Ge2Si (space group Pmm2), P atom occupying a Si lattice site (P_Si) (site 1 of 4), 1 in 16
functional: PBEsol
remark: doubtful
substitution energy E_sub: 0.4 eV

LaSe2 (space group P21/c), Bi atom occupying a Se lattice site (Bi_Se) (next to 1 Se), 1 in 16
functional: HSE06
remark: doubtful: it includes the strain energy of another functional's geometry
substitution energy E_sub: 1.4 eV

HfMoN (space group P3m1), C atom occupying a N lattice site (C_N), 1 in 9
functional: r²SCAN
remark: doubtful
substitution energy E_sub: 0.7 eV

HfPt2S10Ta2 (space group P-1), Cl atom occupying a S lattice site (Cl_S) (next to 1 Hf and 2 Ta), 1 in 20
functional: r2SCAN+D3(BJ)
substitution energy E_sub: -0.2 eV

GeTe2 (space group I-4), Al atom occupying a Ge lattice site (Al_Ge), 1 in 10
functional: LDA
remark: doubtful: it includes the strain energy of another functional's geometry
substitution energy E_sub: -1.2 eV

NiRuScZn (space group F-43m), Hf atom occupying a Sc lattice site (Hf_Sc), 1 in 8
functional: mBEEF
remark: doubtful: it includes the strain energy of another functional's geometry
substitution energy E_sub: -0.7 eV

corundum-type In2S3, Se atom occupying a S lattice site (Se_S), 1 in 24
functional: PBEsol
substitution energy E_sub: 0.3 eV

1T-Te2Zr, Sn atom occupying a Zr lattice site (Sn_Zr), 1 in 9
functional: rVV10
substitution energy E_sub: 2.7 eV

AgZn2Zr3 (space group P4/mmm), Hf atom occupying a Zr lattice site (Hf_Zr) (13-fold site), 1 in 12
functional: MS-PBEl
remark: doubtful: it includes the strain energy of another functional's geometry
substitution energy E_sub: 0.2 eV

SiO2 (space group P21/c), Ge substituting for Si (site 3 of 4), 1 in 16
functional: LDA
remark: doubtful: it includes the strain energy of another functional's geometry
substitution energy E_sub: 4.1 eV

Ge6Si5Sn5 (space group P1), As atom occupying a Ge lattice site (As_Ge) (site 5 of 6), 1 in 12
functional: r2SCAN+SOC
remark: doubtful: it includes the strain energy of another functional's geometry
substitution energy E_sub: 0.3 eV

Mo4Co4GeSi3 (space group C2), Ga substituting for Si (site 1 of 2), 1 in 9
functional: PBEsol
substitution energy E_sub: 0.9 eV

Al8PAs3Sb4 (space group Pm), Zn substituting for Al (site 7 of 8), 1 in 16
functional: optB86b-vdW
remark: doubtful: it includes the strain energy of another functional's geometry
substitution energy E_sub: 0.5 eV

La2Sc (space group R32), K substituting for La (next to 6 La and 6 Sc), 1 in 16
functional: r²SCAN
substitution energy E_sub: 1.7 eV

LaRhSn2 (space group C2/m), Sr substituting for La (14-fold site), 1 in 8
functional: vdW-DF-cx
remark: doubtful: it includes the strain energy of another functional's geometry
substitution energy E_sub: 0.4 eV

Al4TaTi (space group Cmcm), Sc atom occupying a Ti lattice site (Sc_Ti), 1 in 6
functional: PBEsol
substitution energy E_sub: -0.1 eV

CuPt3Y2 (space group P63/mmc), Ta atom occupying an Y lattice site (Ta_Y), 1 in 12
functional: AM05
remark: doubtful: it includes the strain energy of another functional's geometry
substitution energy E_sub: 2.6 eV

SnSi5C6 (space group P-4m2), Ga substituting for Sn, 1 in 4
functional: PBEsol+D3(BJ)
remark: doubtful: it includes the strain energy of another functional's geometry
substitution energy E_sub: -0.7 eV

GeTaTe4, Si atom occupying a Ge lattice site (Si_Ge) in a sheet, 1 in 6
functional: PET-MAD-S 1.6 (machine-learned potential)
substitution energy E_sub: 0.2 eV

ClOY (space group R-3m), S atom occupying a Cl lattice site (S_Cl), 1 in 8
functional: r2SCAN+D3(BJ)-ATM
substitution energy E_sub: 3.4 eV

eulytite (Bi4O12Si3), Cr atom occupying a Si lattice site (Cr_Si), 1 in 6
functional: HSE06
remark: doubtful: it includes the strain energy of another functional's geometry
substitution energy E_sub: 3.7 eV

Pt7Sr3Zn2 (space group C2/m), Ga atom occupying a Zn lattice site (Ga_Zn), 1 in 6
functional: PBEsol
substitution energy E_sub: -0.5 eV

KBS2 (potassium metathioborate) (space group R-3c), Rb at the K position, 1 in every 6 substituted
functional: r2SCAN+rVV10
remark: doubtful: it includes the strain energy of another functional's geometry
substitution energy E_sub: 0.0 eV

LaCo3Ga2 (space group P6/mmm), In substituting for Ga, 1 in 12
functional: r2SCAN+rVV10
remark: doubtful: it includes the strain energy of another functional's geometry
substitution energy E_sub: 0.9 eV